First-principles data

* trigonal Ga3P2Sb in P3m1: WC (remark: doubtful) computed HOMO-LUMO energy gap ΔE_HL 0.026 eV